crystal & system & functional & remark & result \\
\hline
gaseous SiF(NEt2) & name: (diethylamido)fluorosilicon & ωB97M-V//ωB97X-D3(BJ) & not checked against measurements & adiabatic ionization energy 8.51 eV \\
gaseous InCl3(PH3) & name: trichloro(phosphine)indium & B2GP-PLYP-D3(BJ)//ωB97X-D3(BJ) & not checked against measurements; DFT may falsely share the charge between the ion's pieces & adiabatic ionization energy (the cation is in loosely held pieces) 9.66 eV \\
gaseous PHBr2 & name: dibromophosphine & CCSD(T)//ωB97X-D3(BJ) & not checked against measurements & adiabatic ionization energy 9.41 eV; vertical electron affinity 0.06 eV; adiabatic electron affinity 1.61 eV \\
gaseous NiBr & name: nickel monobromide & r2SCAN-D4//ωB97X-D3(BJ) & not checked against measurements; a ground state's spin is unsure & adiabatic ionization energy 8.55 eV \\
gaseous CH2FCl & name: chlorofluoromethane & r2SCAN-D4//ωB97X-D3(BJ) & - & adiabatic ionization energy 11.20 eV \\
gaseous NiO(OH) & name: hydroxooxonickel & r2SCAN-D4//ωB97X-D3(BJ) & not checked against measurements; a ground state's spin is unsure & adiabatic ionization energy 10.36 eV \\
gaseous AlH2 & name: aluminium dihydride & r2SCAN-D4//ωB97X-D3(BJ) & - & adiabatic ionization energy 7.28 eV \\
gaseous SiCl2(Me-amd) & name: dichloro(N,N'-dimethylacetamidinato)silicon & ωB97M-V//ωB97X-D3(BJ) & not checked against measurements & adiabatic ionization energy 4.75 eV \\
gaseous BMe2(NH2) & name: aminodimethylborane & ωB97M-V//ωB97X-D3(BJ) & not checked against measurements & adiabatic ionization energy 9.65 eV \\
gaseous MoCp2Br & name: bromobis(cyclopentadienyl)molybdenum & B2GP-PLYP-D3(BJ)//ωB97X-D3(BJ) & not checked against measurements; a ground state's spin is unsure & adiabatic ionization energy 6.08 eV \\
gaseous Ir(Me-amd)2 & name: bis(N,N'-dimethylacetamidinato)iridium & r2SCAN-D4//ωB97X-D3(BJ) & not checked against measurements; a ground state's spin is unsure & adiabatic ionization energy 5.64 eV \\
gaseous RhH2F & name: fluorodihydridorhodium & r2SCAN-D4//ωB97X-D3(BJ) & not checked against measurements; a species has a lower, rearranged form; a ground state's spin is unsure & adiabatic ionization energy (the cation is rearranged) 9.43 eV \\
gaseous AlH(tBu) & name: (tert-butyl)hydridoaluminium & CCSD(T)//ωB97X-D3(BJ) & - & adiabatic ionization energy 6.40 eV \\
gaseous CoH2F & name: fluorodihydridocobalt & CCSD(T)//ωB97X-D3(BJ) & not checked against measurements; a large triples correction; a ground state's spin is unsure; a species has a lower, rearranged form & adiabatic ionization energy (the cation is rearranged) 7.32 eV \\
gaseous CH3CH & - & ωB97M-V//ωB97X-D3(BJ) & not checked against measurements; a ground state's spin is unsure & adiabatic ionization energy (the cation is rearranged) 7.18 eV \\
gaseous SnF4(NCMe) & name: (acetonitrile)tetrafluorotin & ωB97M-V//ωB97X-D3(BJ) & not checked against measurements & adiabatic ionization energy (the cation is rearranged) 10.94 eV; vertical electron affinity 0.04 eV; adiabatic electron affinity (the anion is in loosely held pieces) 2.28 eV; anion vertical detachment energy (the anion is in loosely held pieces) 4.58 eV \\
gaseous AlH2(NEtMe) & name: (ethylmethylamido)dihydridoaluminium & B2GP-PLYP-D3(BJ)//ωB97X-D3(BJ) & not checked against measurements & adiabatic ionization energy 8.01 eV \\
gaseous CCl2Br & name: bromodichloromethyl radical & r2SCAN-D4//ωB97X-D3(BJ) & - & adiabatic ionization energy 7.95 eV \\
gaseous P2H4 & name: diphosphane & ωB97M-V//ωB97X-D3(BJ) & not checked against measurements & adiabatic ionization energy 8.80 eV \\
gaseous SiBr2I & name: dibromoiodosilyl radical & PBE0-D3(BJ)//ωB97X-D3(BJ) & - & adiabatic ionization energy 7.54 eV \\
gaseous ZrCl2(StBu) & name: (tert-butanethiolato)dichlorozirconium & ωB97M-V//ωB97X-D3(BJ) & not checked against measurements & adiabatic ionization energy 6.63 eV \\
gaseous CF2Cl & name: chlorodifluoromethyl radical & CCSD(T)//ωB97X-D3(BJ) & - & adiabatic ionization energy 8.50 eV; adiabatic electron affinity 2.04 eV \\
gaseous H & name: hydrogen atom & ωB97M-V//ωB97X-D3(BJ) & not checked against measurements & adiabatic ionization energy 13.45 eV \\
gaseous ZnPh2 & name: diphenylzinc & r2SCAN-D4//ωB97X-D3(BJ) & not checked against measurements & adiabatic ionization energy 8.23 eV \\
gaseous BCl2(NEtMe) & name: dichloro(ethylmethylamino)borane & PBE0-D3(BJ)//ωB97X-D3(BJ) & not checked against measurements & adiabatic ionization energy 8.83 eV \\
gaseous SnCpCl2 & name: dichloro(cyclopentadienyl)tin & ωB97M-V//ωB97X-D3(BJ) & not checked against measurements & adiabatic ionization energy 7.38 eV \\
gaseous BMe2(iPr) & name: isopropyldimethylborane & r2SCAN-D4//ωB97X-D3(BJ) & - & adiabatic ionization energy 8.55 eV \\
gaseous LaBr2 & name: lanthanum dibromide & CCSD(T)//ωB97X-D3(BJ) & not checked against measurements & adiabatic ionization energy 5.96 eV; adiabatic electron affinity 1.57 eV; anion vertical detachment energy 1.60 eV \\
gaseous CdO & name: cadmium monoxide & CCSD(T)//ωB97X-D3(BJ) & not checked against measurements; the neutral has a lower form & adiabatic ionization energy 8.48 eV; adiabatic electron affinity 2.29 eV \\
gaseous B(NEt2) & name: (diethylamido)boron & ωB97M-V//ωB97X-D3(BJ) & not checked against measurements & adiabatic ionization energy 8.02 eV \\
gaseous CMe4 & name: neopentane & r2SCAN-D4//ωB97X-D3(BJ) & - & adiabatic ionization energy 9.60 eV \\
gaseous Mg(iPr) & name: isopropylmagnesium & ωB97M-V//ωB97X-D3(BJ) & not checked against measurements & adiabatic ionization energy 6.27 eV \\